Computed values

r2SCAN+rVV10 with HSE06 band edges gives the La3TaO7(110) [Cmcm]/PbTi3O7(001) [P21/m] heterojunction a VBM of La3TaO7 relative to PbTi3O7 of -0.31 eV and a CBM of La3TaO7 relative to PbTi3O7 of 1.33 eV.